Formula	Symmetry	Case	Theory	Remark	Result
Na single atom + 21.8° 5/7 tilt GB (B-B bonds) in free-standing h-BN monolayer	-	-	rev-vdW-DF2 on r2SCAN+rVV10 geometries	the same calculation in r2SCAN+rVV10 missed its lab check	binding energy (at its deepest site, against the free atom, positive if bound) 0.36 eV; energy relative to the free atom (at the transition state for passing through) 5.64 eV; energy relative to an adatom on the pristine sheet (at its deepest site) -0.21 eV; energy relative to an adatom on the pristine sheet (at the transition state for passing through) 5.79 eV
single Ir atom on freestanding monolayer 1H-MoS2 with an O_S substitutional defect in the upper face	-	-	r2SCAN+rVV10	this method missed its lab check; a lower state that displaces an atom of the sheet isn't counted	binding energy (at its deepest site, against the free atom, positive if bound) 3.21 eV; energy relative to bulk Ir (at its deepest site) 4.37 eV; energy relative to an adatom on the pristine sheet (at its deepest site) -0.01 eV
one Ga atom on a free-standing octahedral (1T) PtS2 monolayer missing one S atom from the upper face and a nearest S atom from the lower face	-	-	r2SCAN+rVV10	this method missed its lab check; the empty opening is metastable	binding energy (at its deepest site, against the free atom, positive if bound) 3.67 eV; energy relative to the free atom (at the transition state for passing through) -2.39 eV; energy relative to bulk Ga (at its deepest site) -0.64 eV; energy relative to bulk Ga (at the transition state for passing through) 0.64 eV; energy relative to an adatom on the pristine sheet (at its deepest site) -1.87 eV; energy relative to an adatom on the pristine sheet (at the transition state for passing through) -0.59 eV
single In atom on free-standing graphene with a six-atom hole (one ring)	-	-	RPBE on r2SCAN+rVV10 geometries	the same calculation in r2SCAN+rVV10 missed its lab check	binding energy (at its deepest site, against the free atom, positive if bound) 4.73 eV; energy relative to an adatom on the pristine sheet (at its deepest site) -4.36 eV
one Ni atom on defect-free freestanding single-layer 1H-WSe2	-	-	rev-vdW-DF2 on r2SCAN+rVV10 geometries	the same calculation in r2SCAN+rVV10 missed its lab check	binding energy (at its deepest site, against the free atom, positive if bound) 2.78 eV; energy relative to the free atom (at the transition state for passing through) -1.29 eV
one Co atom on a free-standing 1H-WSe2 sheet with an isolated W vacancy	-	-	rev-vdW-DF2 on r2SCAN+rVV10 geometries	the same calculation in r2SCAN+rVV10 missed its lab check	binding energy (at its deepest site, against the free atom, positive if bound) 7.43 eV; energy relative to an adatom on the pristine sheet (at its deepest site) -5.36 eV
one Sn atom on defect-free freestanding single-layer 1H-MoS2	-	-	r2SCAN+rVV10	this method missed its lab check	binding energy (at its deepest site, against the free atom, positive if bound) 1.19 eV; energy relative to the free atom (at the transition state for passing through) 5.03 eV; energy relative to bulk Sn (at its deepest site) 2.20 eV; energy relative to bulk Sn (at the transition state for passing through) 8.42 eV
one Rh atom on free-standing monolayer h-BN with a six-atom hole (one ring) whose 6 rim atoms each carry one H	-	-	RPBE on r2SCAN+rVV10 geometries	the same calculation in r2SCAN+rVV10 missed its lab check	binding energy (at its deepest site, against the free atom, positive if bound) 1.51 eV; energy relative to the free atom (at the transition state for passing through) -0.79 eV; energy relative to an adatom on the pristine sheet (at its deepest site) -0.92 eV; energy relative to an adatom on the pristine sheet (at the transition state for passing through) -0.20 eV
Zn adatom on a free-standing 1H-MoS2 monolayer with two neighbouring V_S2 column vacancies, top and bottom S missing in each	-	-	HSE06+rVV10 on r2SCAN+rVV10 geometries	the same calculation in r2SCAN+rVV10 missed its lab check	binding energy (at its deepest site, against the free atom, positive if bound) 1.64 eV; energy relative to the free atom (at the transition state for passing through) 0.17 eV; energy relative to an adatom on the pristine sheet (at its deepest site) -1.43 eV; energy relative to an adatom on the pristine sheet (at the transition state for passing through) 0.38 eV
Ru on free-standing 1L h-BN with a V_B under +2% biaxial strain (tensile)	-	-	rev-vdW-DF2 on r2SCAN+rVV10 geometries	the same calculation in r2SCAN+rVV10 missed its lab check	binding energy (at its deepest site, against the free atom, positive if bound) 9.39 eV; energy relative to the free atom (at the transition state for passing through) -7.82 eV; energy relative to an adatom on the pristine sheet (at its deepest site) -8.06 eV; energy relative to an adatom on the pristine sheet (at the transition state for passing through) -6.49 eV
single In atom on free-standing monolayer 1H-MoS2 with a V_MoS6 vacancy complex (one Mo and its six S neighbours missing)	-	-	r2SCAN+rVV10	this method missed its lab check; the empty opening is metastable	binding energy (at its deepest site, against the free atom, positive if bound) 6.34 eV; energy relative to bulk In (at its deepest site) -3.69 eV; energy relative to an adatom on the pristine sheet (at its deepest site) -4.94 eV
one Cs atom on defect-free freestanding single-layer 1H-MoS2	-	-	RPBE on r2SCAN+rVV10 geometries	the same calculation in r2SCAN+rVV10 missed its lab check	binding energy (at its deepest site, against the free atom, positive if bound) 1.38 eV; energy relative to the free atom (at the transition state for passing through) 12.74 eV
one W atom on defect-free freestanding single-layer 1H-WSe2	-	-	RPBE on r2SCAN+rVV10 geometries	the same calculation in r2SCAN+rVV10 missed its lab check; a lower state that displaces an atom of the sheet isn't counted	binding energy (at its deepest site, against the free atom, positive if bound) 1.65 eV
single Ir atom on freestanding 1H-phase TaS2 monolayer with two S vacancies on opposite faces at nearest sites	-	-	RPBE on rev-vdW-DF2 geometries	the same calculation in r2SCAN+rVV10 missed its lab check	binding energy (at its deepest site, against the free atom, positive if bound) 7.18 eV; energy relative to the free atom (at the transition state for passing through) -5.48 eV; energy relative to an adatom on the pristine sheet (at its deepest site) -2.70 eV; energy relative to an adatom on the pristine sheet (at the transition state for passing through) -1.00 eV
single Na atom on freestanding 1H-MoSe2 monolayer with one Se vacancy in the top Se layer	-	-	r2SCAN+rVV10	this method missed its lab check	binding energy (at its deepest site, against the free atom, positive if bound) 2.38 eV; energy relative to the free atom (at the transition state for passing through) 3.37 eV; energy relative to bulk Na (at its deepest site) -1.25 eV; energy relative to bulk Na (at the transition state for passing through) 4.50 eV; energy relative to an adatom on the pristine sheet (at its deepest site) -1.20 eV; energy relative to an adatom on the pristine sheet (at the transition state for passing through) 4.56 eV
In adatom on free-standing single-layer hexagonal BN with a four-atom vacancy (one N plus its three nearest neighbours) whose 6 rim atoms are singly H-terminated	-	-	HSE06+rVV10 on r2SCAN+rVV10 geometries	the same calculation in r2SCAN+rVV10 missed its lab check	binding energy (at its deepest site, against the free atom, positive if bound) 0.45 eV; energy relative to the free atom (at the transition state for passing through) 1.27 eV; energy relative to an adatom on the pristine sheet (at its deepest site) -0.15 eV; energy relative to an adatom on the pristine sheet (at the transition state for passing through) 1.58 eV
one Mo atom on free-standing graphene with a single C vacancy, at 4% biaxial tension	-	-	RPBE on r2SCAN+rVV10 geometries	the same calculation in r2SCAN+rVV10 missed its lab check	binding energy (at its deepest site, against the free atom, positive if bound) 7.60 eV; energy relative to the free atom (at the transition state for passing through) -4.57 eV; energy relative to an adatom on the pristine sheet (at its deepest site) -7.62 eV; energy relative to an adatom on the pristine sheet (at the transition state for passing through) -4.59 eV
one Sr atom on a free-standing 1H-WS2 sheet with an isolated W vacancy	-	-	RPBE on r2SCAN+rVV10 geometries	the same calculation in r2SCAN+rVV10 missed its lab check	binding energy (at its deepest site, against the free atom, positive if bound) 3.72 eV; energy relative to the free atom (at the transition state for passing through) -2.34 eV; energy relative to an adatom on the pristine sheet (at its deepest site) -3.49 eV; energy relative to an adatom on the pristine sheet (at the transition state for passing through) -2.11 eV
cubic Cu	Fm-3m, no. 225	substitutional W-F pair (both on Cu sites), 108-site supercell, 4.11 Å apart, on lattice sites 3.57 Å apart, sharing no host neighbours	DFT-r2SCAN	this method missed its lab check on indium's pairs in Cu and Ag	binding energy (positive if they attract) -0.014 eV
one Ag atom on suspended graphene with a C mono-vacancy under 2% tensile biaxial strain	-	-	rev-vdW-DF2 on r2SCAN+rVV10 geometries	the same calculation in r2SCAN+rVV10 missed its lab check	binding energy (at its deepest site, against the free atom, positive if bound) 2.31 eV; energy relative to the free atom (at the transition state for passing through) 0.04 eV; energy relative to an adatom on the pristine sheet (at its deepest site) -2.14 eV; energy relative to an adatom on the pristine sheet (at the transition state for passing through) 0.21 eV
Ti (single atom) / free-standing pristine 1L 1T-TiS2	-	-	r2SCAN+rVV10	this method missed its lab check	binding energy (at its deepest site, against the free atom, positive if bound) 5.45 eV; energy relative to the free atom (at the transition state for passing through) -3.54 eV; energy relative to bulk Ti (at its deepest site) -0.57 eV; energy relative to bulk Ti (at the transition state for passing through) 1.33 eV
one In atom on defect-free freestanding single-layer GaSe	-	-	rev-vdW-DF2 on r2SCAN+rVV10 geometries	the same calculation in r2SCAN+rVV10 missed its lab check	binding energy (at its deepest site, against the free atom, positive if bound) 0.94 eV; energy relative to the free atom (at the transition state for passing through) 1.43 eV
one Ti atom on free-standing monolayer h-BN with a single B vacancy whose 3 rim atoms are replaced by O	-	-	r2SCAN+rVV10	this method missed its lab check	binding energy (at its deepest site, against the free atom, positive if bound) 1.24 eV; energy relative to the free atom (at the transition state for passing through) 0.53 eV; energy relative to bulk Ti (at its deepest site) 3.64 eV; energy relative to bulk Ti (at the transition state for passing through) 5.40 eV; energy relative to an adatom on the pristine sheet (at its deepest site) -0.40 eV; energy relative to an adatom on the pristine sheet (at the transition state for passing through) 1.36 eV
one W atom on free-standing monolayer h-BN with a six-atom hole (one ring)	-	-	RPBE on r2SCAN+rVV10 geometries	the same calculation in r2SCAN+rVV10 missed its lab check	binding energy (at its deepest site, against the free atom, positive if bound) 6.37 eV; energy relative to an adatom on the pristine sheet (at its deepest site) -6.48 eV